First-principles data

With DFT-r2SCAN, we obtain for Y2MoO6 (P212121) a calculated density of 5.30 g/cm³, a formation energy ΔE_cp relative to the most competing phases of 37 meV atom⁻¹ and a cohesive energy per atom of 6.61 eV/atom.
With DFT-r2SCAN, we obtain for Mg2TeO5 (Cmcm) a calculated density of 4.37 g/cm³, a formation energy ΔE_cp relative to the most competing phases of 44 meV atom⁻¹ and a cohesive energy per atom of 4.57 eV/atom.
With r2SCAN+rVV10, we obtain for CsLiCdTe2 (I-4m2) a calculated density of 5.06 g/cm³, a formation energy ΔE_cp relative to the most competing phases of -48 meV atom⁻¹ and a cohesive energy per atom of 2.81 eV/atom.
With DFT-r2SCAN, we obtain for AcPt2B (P6222) a calculated density of 13.77 g/cm³, a formation energy ΔE_cp relative to the most competing phases of 34 meV atom⁻¹, a cohesive energy per atom of 6.18 eV/atom and a density of states at the Fermi level of 0.24 per eV per atom.
With DFT-r2SCAN, we obtain for Sr5Mn2N6 (C2/c) a calculated density of 4.75 g/cm³, a formation energy ΔE_cp relative to the most competing phases of 50 meV atom⁻¹ and a cohesive energy per atom of 4.25 eV/atom.
In experiments on TaS3 (monoclinic, P21/m), the density is 6.2 g/cm³ (X-ray diffraction). Calculations on TaS3 (C2/m) with r2SCAN+rVV10 yield a calculated density of 5.86 g/cm³, a formation energy ΔE_cp relative to the most competing phases of -57 meV atom⁻¹, a cohesive energy per atom of 5.32 eV/atom and a density of states at the Fermi level of 0.10 per eV per atom.
Calculations on K2PbCl4 (Pbam) with DFT-r2SCAN yield a calculated density of 3.22 g/cm³, a formation energy ΔE_cp relative to the most competing phases of 0 meV atom⁻¹ and a cohesive energy per atom of 3.28 eV/atom.
With DFT-r2SCAN, we obtain for Sr2MnSi2O7 (P-421m) a calculated density of 3.88 g/cm³, a formation energy ΔE_cp relative to the most competing phases of -9 meV atom⁻¹ and a cohesive energy per atom of 6.06 eV/atom.
As measured, CrSi (P213) has a density of 5.43 g/cm³ (cubic, theoretical density). Calculations on B20 chromium monosilicide with DFT-PBEsol yield a calculated density of 5.65 g/cm³, a formation energy ΔE_cp relative to the most competing phases of 81 meV atom⁻¹ and a density of states at the Fermi level of 1.07 per eV per atom.
Calculations on RbCO2F (P21/c) with DFT-r2SCAN yield a calculated density of 2.82 g/cm³, a formation energy ΔE_cp relative to the most competing phases of 6 meV atom⁻¹ and a cohesive energy per atom of 4.95 eV/atom.
With r2SCAN+rVV10, we obtain for CuHgTe2 (I-42d) a calculated density of 7.44 g/cm³, a formation energy ΔE_cp relative to the most competing phases of 27 meV atom⁻¹, a cohesive energy per atom of 2.56 eV/atom and a density of states at the Fermi level of 0.61 per eV per atom.
Calculations on Ba2AlH7 (C2/c) with r2SCAN+rVV10 yield a calculated density of 3.71 g/cm³, a formation energy ΔE_cp relative to the most competing phases of -30 meV atom⁻¹ and a cohesive energy per atom of 3.01 eV/atom.